Computed values

At the LAK on r2SCAN geometries level, a metal with a share of the trapped electrons at interstitial H (charge -1; with two electrons trapped on metals) in amorphous 1:1:2 indium-gallium-zinc oxide (remark: such values missed their lab check, which had only other elements; a learned potential made the glass; most sites may ionize in a larger cell; some sites aren't minima in HSE06; most sites include a lasting rearrangement of the glass; most sites are probably less stable than at charge +1) shows a mean magnitude of the ¹¹⁵In quadrupolar coupling constant C_Q over 29 sites where that atom is In of 290 MHz, a min. absolute ¹¹⁵In QCC (C_Q, 29 In sites) of 86 MHz, a largest ¹¹⁵In NMR quadrupolar coupling magnitude C_Q among 29 sites where the atom in question is indium of 420 MHz, a 1σ spread in the magnitude of C_Q(¹¹⁵In) across 29 In sites of 97 MHz, a mean absolute nuclear quadrupole coupling constant C_Q of indium-115 across the 9 sites with 3 bonded oxygen neighbours of 323 MHz and a mean absolute nuclear quadrupole coupling constant C_Q of indium-115 across the 14 sites with 4 bonded oxygen neighbours of 296 MHz.
At the LAK on r2SCAN geometries level, the nearest metal to an H on metal at interstitial H (charge -1) in amorphous 5:1:3 indium-gallium-zinc oxide (remark: such values missed their lab check, which had only other elements; a learned potential made the glass; some sites include a lasting rearrangement of the glass; most sites probably have a lower form) shows a mean magnitude of the ¹¹⁵In quadrupolar coupling constant C_Q over 13 sites where that atom is In of 219 MHz, a min. absolute ¹¹⁵In QCC (C_Q, 13 In sites) of 112 MHz, a largest ¹¹⁵In NMR quadrupolar coupling magnitude C_Q among 13 sites where the atom in question is indium of 358 MHz, a 1σ spread in the magnitude of C_Q(¹¹⁵In) across 13 In sites of 83 MHz, a mean absolute value of C_Q(In-115) over the 3 sites bonded to 4 O plus 1 H of 229 MHz and a mean absolute value of C_Q(In-115) over the 8 sites bonded to 5 O plus 1 H of 217 MHz.